Simulation summary

1. MnNbSe4 (space group P2/m): r2SCAN+rVV10 Mn 3d PDOS per atom integrated over occupied states 5.3, centroid of the occupied Mn 3d PDOS (E_F = 0) -3.57 eV, Nb 4d PDOS per atom integrated over occupied states 3.9, Se 4p PDOS per atom integrated over occupied states 4.4, centroid of the occupied Se 4p PDOS (E_F = 0) -3.18 eV
2. Ca₂AgZn (space group P2₁/m, no. 11): r2SCAN atomic volume 26.6 A^3/atom